Computed values

r2SCAN+U predicts that a neutral Cr vacancy in LiCrMo2O8 in P-1 has a change in net magnetic moment per vacancy of 4 μB.
r²SCAN gives the (102) surface of Ta2Mo in I4/mmm a surface energy γ of 2.95 J/m2.